First-principles data

r2SCAN on HSE06 geometries gives a complex of a fluorine-for-oxygen substitution and a germanium-for-yttrium substitution in cubic Y2O3 (space group Ia-3) (charge -1, spin 1/2, on the Y site with 6 O at a mean 2.28 Å, about C1 symmetry, nucleus: Y with 6 O at 2.28 to 2.32 Å, 3.29 Å from the atom with the most spin) (remark: the isotropic part lacks core polarization) a ⁸⁹Y isotropic hyperfine coupling constant of 1.89 MHz and an axial component b of the ⁸⁹Y hyperfine tensor (where A∥ = a + 2b) of -0.73 MHz.

PBEsol on HSE06 geometries predicts that a complex of a tin-for-hafnium substitution and an yttrium-for-hafnium substitution in monoclinic HfO2 (charge 0, spin 1/2, about C1 symmetry, nucleus: Y with 7 O at 2.15 to 2.39 Å, part of the defect, 4.5 Å from the atom with the most spin) (remark: the isotropic part lacks core polarization) has a ⁸⁹Y isotropic hyperfine coupling constant of -8.64 MHz and an axial component b of the ⁸⁹Y hyperfine tensor (where A∥ = a + 2b) of -2.93 MHz.